Simulation summary

Compound  Symmetry  System  Method  Remark  Result
C₅H₈Te₃  C2/c  -  HSE06+D3  -  calculated band gap 1.62 eV
FrKNaBi  P3̄m1  -  DFT (PBEsol)  -  bulk modulus 10 GPa
Cr3N2  R-3c  -  HSE06 hybrid DFT  -  energy of formation 0.29 eV/atom
VTi₃S₄Te₄  P3m1  -  TPSS  -  calculated band gap 0.00 eV
RhSb2  P21/c  -1.2% uniaxial strain along [100]  r2SCAN meta-GGA  -  energy relative to the unstrained cell 1.688 meV/atom; uniaxial stress, positive in tension -1.978 GPa
SrPtF₆  Fm3̄m  ε_biax = +4.5% in the (001) plane  SevenNet-0 (machine-learned potential)  -  volume 22.6 Å³/atom
SrCaY₄O₈  F4̄3m  -  MS1  -  hole mass (harmonic mean over directions) 1.646 m_e
LuCuO3  Pbcm  -  r2SCAN meta-GGA  -  onset of strong absorption (10 per μm) 1.545 eV; reflectance at 589 nm 36.67 %; refractive index at 589 nm 2.712; extinction coefficient at 589 nm 1.830; refractive index at 193 nm 1.949; extinction coefficient at 193 nm 0.454
Ag2CuAl5  Cmmm  -0.75% biaxial strain in the (010) plane  r2SCAN meta-GGA  -  volume 15.5 Å³/atom
Fe₃RhPt₂  P3m1  in the unit cell of Ru₃RhPt₂  HISS  doubtful: the cell isn't fully relaxed  density of states within about 0.2 eV of the Fermi level 0.274 states/eV per atom; spin polarisation near the Fermi level -11.52 %; largest spin moment on one atom 3.373 μB
Mg₃Zn₅S₆Se₂  P3m1  in the unit cell of Cd₃Zn₅S₆Se₂  HSE06 hybrid DFT  -  calculated band gap 2.64 eV
plutonium monosulfide (PuS)  Pm3̄m  -  DFT (PBEsol)  -  net moment 2.92 μB/atom